DFT results

| Formula | System | Functional | Remark | Net Ru growth per cycle (300 °C) [atoms/nm²] |
|---|---|---|---|---|
| thermal ALD of Ru on Ru(0001) from Ru(CH2CHCHCH2)(PhEt), then CH3CH2OH | doses: 10 Pa for 2 s then 100 Pa for 10 s, with 5 s purges, PhEt: ethylbenzene | a mean-field microkinetic model on rev-vdW-DF2 (worse than guessing on published processes) | this model missed its lab check; the precursor already loosens a ligand as it lands; the model has no sink for the precursor's carbon, so any that stays limits growth; no growth of Ru, with solid C favoured; that may be false, as this functional puts deposition too far uphill; may be a numerical spike | 0.00 |